First-principles data

Calculations on the gas-phase reaction InMe2(CH2SiMe3) → InMe2 + CH2SiMe3 with PBE0-D3(BJ) yield an In-C bond length to the leaving ligand in the reactant of 2.168 Å, a total Wiberg-Mayer bond index to the leaving ligand of 0.82, a k$_{rel}$ (relaxed force constant) of the bond undergoing dissociation of 176 N/m, a QTAIM charge of the leaving ligand in the reactant of -0.42 e and an unrelaxed electronic dissociation energy of 310 kJ/mol.
Calculations on the gas-phase reaction InMe2Cl → InMeCl + Me with PBE0-D3(BJ) yield an In-C bond length to the leaving ligand in the reactant of 2.135 Å, a total Wiberg-Mayer bond index to the leaving ligand of 0.86, a k$_{rel}$ (relaxed force constant) of the bond undergoing dissociation of 200 N/m, a QTAIM charge of the leaving ligand in the reactant of -0.33 e and an unrelaxed electronic dissociation energy of 299 kJ/mol.